cubic NiAl [Pm-3m, no. 221], sheared along [11-1] on (123), cell otherwise free to relax; r2SCAN; d(Ni–Ni) (most elongated Ni–Ni bond, shear strain γ = 31.5%) 3.531 Å